Q: What does PET-OMat-S (machine-learned potential) give for Y10PN in No. 10 (+1% biaxial strain in the (001) plane)?
A: The strain-induced change in total energy is 1.860 meV per atom and the average of the two in-plane principal stresses (tension taken as positive) is 1.014 GPa.

Task: estimate the HSE12s result for Al4NPAs2 in No. 111.
Answer: Debye temperature from elastic constants 520.4 K

Task: estimate the HSE12s result for NaCaAsO4 in No. 82.
Answer: computed band gap Eg 5.93 eV

Q: What does DFT-PBEsol give for Ca2Au4ZnGaIn2 in No. 21?
A: The computed band gap Eg is 0.00 eV.

Task: estimate the DFT (r2SCAN) result for NaIO3 in No. 160.
Answer: minimum optical phonon frequency ω_min at the Γ point (imaginary modes negative) 29.25 cm-1, average electronic part of the relative permittivity 3.193 and zero-frequency electronic refractive index (directional average) 1.787
Experiment gives NaIO3 (orthorhombic, Pnma) a refractive index of 1.58 (at 589 nm, least principal value).

Task: estimate the DFT (r2SCAN) result for Mn3HgTe4 in P1 (+3% uniaxial strain along [010]).
Answer: total magnetic moment per atom 0.00 μB/atom

Task: estimate the DFT-PBEsol result for BaSr2As2 in No. 164.
Answer: volume per atom 35.0 Å³/atom

Q: What does hybrid DFT (HSE06) give for NiCu3In2 in No. 164 (remark: without LO-TO splitting)?
A: The highest optical phonon frequency at Γ is 188 cm-1.

Task: estimate the PET-MAD-S 1.6 (machine-learned potential) result for SrCu2Sn2 in No. 12 (+2% uniaxial strain along [001]) (remark: without LO-TO splitting).
Answer: highest optical phonon frequency at Γ 197 cm-1

Task: estimate the DFT-PBEsol result for Sc4CS2 in No. 65 (remark: without LO-TO splitting).
Answer: highest optical phonon frequency at Γ 513 cm-1

Q: What does DFT (LDA) give for K2TlTaSe4 in No. 121 (on the lattice of Rb2TlTaSe4)?
A: The computed direct band gap is 2.039 eV.

Q: What does DFT (r2SCAN) give for Cd5PbSSe5 in No. 146?
A: The computed band gap Eg is 0.78 eV.

Task: estimate the DFT (r2SCAN) result for RuNiAl2 in Cmmm.
Answer: resistivity ρ at 300 K 6.8 micro-ohm cm

Task: estimate the PET-OMat-S (machine-learned potential) result for ordered In0.75Al0.25As0.75Sb0.25 in No. 25.
Answer: Debye temperature from elastic constants 243.4 K

Task: estimate the DFT (r2SCAN) result for TiAsH in No. 216.
Answer: mass per unit volume 4.382 g/cc, average nearest-neighbor distance ⟨dNN⟩ 2.479 angstrom, cell length a 5.725 angstrom and mean As-site bond distance (CN = 4) 2.479 angstrom

Q: What does rVV10 give for SnMo2S5Se in No. 8?
A: The volume per atom is 21.3 Å³/atom.